First-principles data

amorphous InGaZnO4 (cooled at 3 K/ps), Ga atom (bonded to 4 O; 3.48 Å from the defect) at interstitial H (charge +1; as a hydroxyl; nearest metals Zn at 2.3 Å, Ga at 2.4 Å, In at 2.5 Å, In at 2.8 Å and Zn at 3.0 Å)
functional: r²SCAN
remark: such values missed their lab check; a learned potential made the glass; includes a lasting rearrangement of the glass
⁷¹Ga quadrupole coupling constant (C_Q): 7.0 MHz
EFG asymmetry parameter η: 0.30